When a neutral S-on-Sb antisite (3-fold site) in a sheet of Sb2AsS2 (30-atom cell, from the pure elements) is calculated with r²SCAN, the E_f is 0.73 eV.

We ran r2SCAN-L on the neutral Pd vacancy (site 1 of 2) in Nb12Pd3In [Pmmm, #47] (vs. pure elements, 32 atoms/cell) (remark: doubtful: it includes the strain energy of another functional's geometry) and found that its E_f is 3.49 eV.